Simulation summary

beta-silicon nitride (P6_3/m), Mg_Si–O_N complex, charge +1, spin 1, on the N site with 3 Si at a mean 1.74 Å, about C1 symmetry, nucleus: N with 2 Si at 1.74 Å and 1 Mg at 1.97 Å, with the most spin / DFT-HSE06 / principal ¹⁴N hyperfine value (smallest in size) -5.39 MHz / principal ¹⁴N hyperfine value (middle in size) -6.10 MHz / principal ¹⁴N hyperfine value (largest in size) 47.1 MHz / core-polarization part of the isotropic ¹⁴N hyperfine coupling -17.6 MHz